Calculations on an oxygen–silicon defect pair (O(i)–Si(Al)) in α-Al2O3 (charge state -1, C1 symmetry) with PBEsol at r2SCAN's lattice yield a mean Si–O distance over 3 neighbors of the defect Si atom in a 80-site cell with one k-point of 1.728 Å and a mean O–Al distance over 3 neighbors of the defect O atom in a 80-site cell with one k-point of 1.903 Å.
Calculations on Al on Zr's site next to Si on Hf's site in HfZrO4 (Pc) (polar orthorhombic phase, Hf and Zr in alternate (001) planes, charge -1, C1 symmetry) with RPBE at r2SCAN's lattice yield a mean Si–O distance over 3 neighbors of the defect Si atom in a 96-site cell with one k-point of 1.770 Å.